| Compound | Space group | Case | Functional | Remark | Result |
|---|---|---|---|---|---|
| La6CSb2 | Fm-3m | - | mBEEF | - | density of states within about 0.2 eV of the Fermi energy 1.221 states/eV per atom |
| W2Ti3V3Si8 | Pmm2 | Mn substituting for W (next to 6 Si, 2 Ti and 4 W), 1 in 4 | HSE06 | doubtful: it relaxed to a cell whose proportions differ from the given one's by over 8% | substitutional energy 1.62 eV |
| SrCuAs(11-20) slab | P63/mmc, hexagonal | t_film = 6.3 Å | PBEsol | - | ionization potential 3.78 eV |
| MgLaRu | P-62m, hexagonal | - | PBEsol | - | lowest optical-branch frequency at the BZ center (negative for an imaginary mode) 28.61 cm-1 |
| In2Sn5(1 0 0) slab | Immm, orthorhombic | t_film = 6.7 Å | HSEsol | doubtful | density of states within about 0.2 eV of the Fermi energy 0.376 states/eV per atom |
| InGeS3 | P-31m, trigonal | atomically thin sheet, number of layers: 1 | PBEsol+D3(BJ) | - | cleavage energy Ecl 0.47 J/m² |
| cubic magnesium peroxide | - | Te_{Mg}, site fraction 1/16 | r2SCAN | doubtful | substitutional energy 9.46 eV |
| Si7C5 | Pm, monoclinic | - | r2SCAN | - | density of states within about 0.4 eV of the Fermi energy 0.149 states/eV per atom |